First-principles data

Task: estimate the SCAN result for Sn substituting for Si (Sn_Si) in Hf2CSi (Imm2) (x_Sn = 12.5%).
Answer: density of states within about 0.4 eV of the Fermi level 0.583 states/eV per atom

Q: What does DFT-LDA give for Au2AgSn (P-6m2)?
A: The density of states within about 0.4 eV of the Fermi level is 0.460 states/eV per atom.

Task: estimate the DFT-LDA result for Bi substituting for W (Bi_W) (site 3 of 3) in W3TaS8 (Pmm2) (1 out of 6).
Answer: density of states within about 0.4 eV of the Fermi level 0.373 states/eV per atom

Q: What does revTPSS give for neutral interstitial B (B_i) in RuB2 (Pmmn) (cell size N_atoms = 24)?
A: The density of states within about 0.4 eV of the Fermi level is 0.274 states/eV per atom.

Task: estimate the DFT (PBE) result for Pd substituting for Cu (Pd_Cu) in GaCuTe2 (R3m) (1 out of 7).
Answer: density of states within about 0.4 eV of the Fermi level 0.243 states/eV per atom

Q: What does vdW-DF give for Sb substituting for Se (Sb_Se) in HfSeTe (P3m1) (1 out of 9)?
A: The density of states within about 0.4 eV of the Fermi level is 0.237 states/eV per atom.

Task: estimate the DFT-LDA result for a neutral Zr vacancy (V_Zr) (site 1 of 4) in Zr6CN5 (P2/m) (cell size N_atoms = 24).
Answer: density of states within about 0.4 eV of the Fermi level 0.233 states/eV per atom

Task: estimate the r²SCAN+D3(BJ)-ATM result for B substituting for N (B_N) (site 2 of 3) in Ti4Hf2C3N3 (C2) (1 out of 9).
Answer: density of states within about 0.4 eV of the Fermi level 0.270 states/eV per atom

Task: estimate the SCAN result for Bi substituting for Te (Bi_Te) (2-fold site) in Sb2STe2 (C2/m) (x_Bi = 25%).
Answer: density of states within about 0.4 eV of the Fermi level 0.195 states/eV per atom

Q: What does DFT (PBE) give for ZrHfSi2 (Pmn2_1)?
A: The density of states within about 0.4 eV of the Fermi level is 0.287 states/eV per atom.

Q: What does DFT-LDA give for MoW2Nb (C2/m)?
A: The density of states within about 0.4 eV of the Fermi level is 0.476 states/eV per atom.

Task: estimate the r2SCAN meta-GGA result for InGaP2 (R-3m).
Answer: density of states within about 0.4 eV of the Fermi level 0.430 states/eV per atom

Task: estimate the r2SCAN meta-GGA result for Sn substituting for Al (Sn_Al) (next to 1 Cu and 6 Pt) in Al4CuPt3 (R3) (x_Sn = 12.5%).
Answer: density of states within about 0.4 eV of the Fermi level 0.247 states/eV per atom

Task: estimate the r2SCAN meta-GGA result for NiIrCoRuSi8 (P2/m).
Answer: density of states within about 0.4 eV of the Fermi level 0.325 states/eV per atom

Task: estimate the r²SCAN+rVV10 result for a neutral Ni vacancy (V_Ni) (site 2 of 3) in NiPtSi2 (Pm) (cell size N_atoms = 24).
Answer: density of states within about 0.4 eV of the Fermi level 0.290 states/eV per atom

Q: What does r2SCAN meta-GGA give for Al9Nb2Ti (C2/m)?
A: The density of states within about 0.4 eV of the Fermi level is 0.252 states/eV per atom.

Task: estimate the BLYP result for InCuF4 (Cmmm) (remark: doubtful).
Answer: density of states within about 0.4 eV of the Fermi level 0.292 states/eV per atom and spin polarisation near the Fermi level -42.89 %

Task: estimate the PBE+D3(BJ) result for a neutral Se vacancy (V_Se) (site 2 of 4) in W3TaSe8 (P-6m2) (cell size N_atoms = 36).
Answer: density of states within about 0.4 eV of the Fermi level 0.221 states/eV per atom

Q: What does DFT (PBEsol) give for a neutral Mo vacancy (V_Mo) in Zn7Mo (Fm-3m) (cell size N_atoms = 32)?
A: The density of states within about 0.4 eV of the Fermi level is 0.415 states/eV per atom.

Q: What does DFT-LDA give for a neutral Au vacancy (6-fold site) in BaAu5 (P6/mmm) (36-atom cell)?
A: The density of states within about 0.4 eV of the Fermi level is 0.377 states/eV per atom.

Task: estimate the DFT (PBEsol) result for VMnO3 (R3c) (remark: doubtful: two programs disagree under PBEsol).
Answer: density of states within about 0.4 eV of the Fermi level 0.702 states/eV per atom

Q: What does DFT (PBE) give for a neutral Nb vacancy (V_Nb) in β-Nb2N (cell size N_atoms = 27)?
A: The density of states within about 0.4 eV of the Fermi level is 0.440 states/eV per atom.

Q: What does DFT (PBEsol) give for SnCd2Se3 (P-3m1) (remark: doubtful)?
A: The density of states within about 0.4 eV of the Fermi level is 0.097 states/eV per atom.

Task: estimate the revTPSS result for HfZr2Ti2N5 (R-3m).
Answer: density of states within about 0.4 eV of the Fermi level 0.348 states/eV per atom

Task: estimate the DFT (PBE) result for a neutral Fe vacancy (V_Fe) in marcasite FeTe2 (cell size N_atoms = 24).
Answer: density of states within about 0.4 eV of the Fermi level 0.485 states/eV per atom, spin polarisation near the Fermi level -4.68 % and largest spin moment on one atom 0.125 μB

Task: estimate the vdW-DF-C09 result for CdAg5In2 (I4/mmm).
Answer: density of states within about 0.4 eV of the Fermi level 0.294 states/eV per atom

Task: estimate the DFT (PBE) result for a neutral Ni antisite on the Li site (Ni_Li) (next to 4 In and 4 Li) in InNiLi2 (F-43m) (cell size N_atoms = 32).
Answer: density of states within about 0.4 eV of the Fermi level 0.447 states/eV per atom

Task: estimate the r²SCAN+D3(BJ) result for InTiZrN (P-6m2).
Answer: density of states within about 0.4 eV of the Fermi level 0.461 states/eV per atom

Task: estimate the r2SCAN meta-GGA result for a neutral Al vacancy (V_Al) (next to 8 Al, 1 Nb and 3 Ta) in Al6NbTa (C2/m) (cell size N_atoms = 24).
Answer: density of states within about 0.4 eV of the Fermi level 0.359 states/eV per atom

Task: estimate the DFT (PBEsol) result for Hf substituting for Ti (site 1 of 2) in Ti3W3C5 (Cm) (1 in 9).
Answer: density of states within about 0.4 eV of the Fermi level 0.355 states/eV per atom

Task: estimate the PW91 result for Cd substituting for Li (Cd_Li) (11-fold site) in Li2Si (R-3m) (1 out of 16).
Answer: density of states within about 0.4 eV of the Fermi level 0.199 states/eV per atom

Q: What does DFT-LDA give for Al substituting for Ge (Al_Ge) in Ti2Y2GeSi (P4mm) (1 out of 4)?
A: The density of states within about 0.4 eV of the Fermi level is 1.117 states/eV per atom.